crystal & space group & theory & remark & ΔHf [eV atom⁻¹] \\
\hline
TiW3C2 & P6_3/mmc & SevenNet-0 (machine-learned potential) & - & 0.03 \\
HfWSi4 & Amm2 & MACE-MPA-0 (machine-learned potential) & - & -0.23 \\
ordered Zr0.5Ti0.5Se2 & P2_1/m & DFT (PBE) & - & -1.12 \\
ordered GaTe0.25Se0.25S0.5 & P3m1 & r2SCAN+D3(BJ) & doubtful: it includes the strain energy of another functional's geometry & -0.64 \\